amorphous SiO2 with 4.1 OH per nm², band of the bend of OH bonded to Si (mixed with the Si-O stretch of OH bonded to Si; motion of the slab's own bonds; one mode per cell) at the reacting site after the step O-H* + SiH2I2 → O-SiH2I* + HI, 1.5 nm² cell; r2SCAN+rVV10 (remark: such values missed their lab check in r2SCAN+rVV10; one small patch, and a learned potential made the glass; the product may have lower forms); harmonic normal-mode frequency 956 cm-1